1. Cs$_2$SrCdAs$_2$ (P$\bar{4}$m2, tetragonal), Ra substitutional on Cs (Ra$_\text{Cs}$), 1 in 8: DFT-HSE06 calculated largest eigenvalue gap in the neighborhood of the Fermi level 0.890 eV, calculated energy separation between the highest filled and lowest empty states 0.000 eV
2. TaIr (Pmma, orthorhombic), As substitutional on Ir (As$_\text{Ir}$) (site 1 of 2), 1 in 12: MS-PBEl density of states within about 0.4 eV of the Fermi energy 0.710 states/eV per atom
3. FeAl$_3$ (P4$_2$/mnm, tetragonal), (001) surface plane, 12.6 Å film: DFT-PBEsol surface formation energy 2.32 J/m²
4. BaLaAuTe$_3$ (P2$_1$/m, monoclinic), neutral Te vacancy (V$_\text{Te}$) (next to 2 Ba and 3 La), 24-atom cell, from the pure elements: DFT-PBEsol (remark: doubtful) formation energy E$_f$ 3.61 eV
5. Na2LiScCl6 (R3): DSH calculated largest eigenvalue gap in the neighborhood of the Fermi level 8.144 eV, calculated energy separation between the highest filled and lowest empty states 8.144 eV
6. IrGe$_4$ (P3$_1$21, trigonal), Sb substitutional on Ir (Sb$_\text{Ir}$), 1 in 6: DFT (LDA) density of states within about 0.4 eV of the Fermi energy 0.302 states/eV per atom
7. ordered Hf$_{0.5}$Ti$_{1.5}$NbC$_3$ (C2/m, monoclinic), B substitutional on C (B$_\text{C}$) (site 2 of 2), 1 in 18: DFT-r2SCAN density of states within about 0.4 eV of the Fermi energy 0.250 states/eV per atom
8. MgTiAuAg (F$\bar{4}$3m, cubic), (110) surface plane, 6.8 Å film: DFT-r2SCAN density of states within about 0.2 eV of the Fermi energy 0.949 states/eV per atom
9. MoNi$_2$Al (P4/mmm, tetragonal), (110) surface plane, 3.8 Å film: MS-B86bl density of states within about 0.2 eV of the Fermi energy 0.821 states/eV per atom
10. SrNiAgGe (P4/nmm, tetragonal): PET-OMat-S (machine-learned potential) bulk modulus B$_0$ 46 GPa
11. TiIr$_2$Cu (P4/mmm, tetragonal): HISS density of states within about 0.4 eV of the Fermi energy 0.575 states/eV per atom
12. Pb$_6$S$_2$Te$_3$Se (C2, monoclinic): PET-MAD-S 1.6 (machine-learned potential) (remark: doubtful: the cell and its end members may not have kept one structure) E$_{mix}$ (ref. Pb$_3$SSe$_2$ and Pb$_3$STe$_2$, both C2/m) 6.500 meV atom⁻¹
13. melilite-type Be$_2$Nd$_2$SiO$_7$, (100) surface plane, 3.7 Å film: DFT-HSE06 largest on-site spin moment 2.833 Bohr magnetons
14. Li2NbVSe4 (P-6m2), (11-20) surface, 8.6 Å film: DFT-PBEsol (remark: doubtful) average nearest-neighbor distance ⟨d$_{NN}$⟩ 2.498 Å, z$_{max}$ − z$_{min}$ of the slab's atomic positions 7.294 Å, min. internuclear distance 2.303 Å
15. WRh (Pmma, orthorhombic), (100) surface plane, 13.2 Å film: DFT-r2SCAN density of states within about 0.2 eV of the Fermi energy 0.708 states/eV per atom
16. Au$_{12}$Ge (Im$\bar{3}$, cubic), Pd substitutional on Au (Pd$_\text{Au}$), 1 in 24: MS-B86bl (remark: doubtful) density of states within about 0.4 eV of the Fermi energy 0.361 states/eV per atom